{"formula": "HfS2 (P-3m1) with 2.08% of the Hf sites occupied by Nb (3.1×10²⁰ cm⁻³)", "case": "bulk layered crystal, periodic array of neutral dopants, at the undoped r2SCAN+rVV10 lattice, site symmetry 2/m, no spin-orbit coupling", "xc": "r2SCAN on r2SCAN+rVV10 geometries", "remark": "not checked against measurements; another form is close in energy, and other methods may prefer it", "doping-induced shift of the lowest sublevel of the split conduction band edge (majority spin) [eV]": -0.286, "percentage spectral weight in the lowest-lying majority-spin level of the split conduction band bottom [%]": 8, "majority-spin energy shift due to doping of the second-lowest-lying level of the split conduction band bottom [eV]": -0.244, "spectral weight of the second-lowest CBM-derived level (majority spin) [%]": 10, "doping-induced energy shift of the 3rd-lowest sublevel of the split conduction band edge, majority spin [eV]": 0.035, "w_3 of the split conduction band minimum (majority spin) [%]": 69}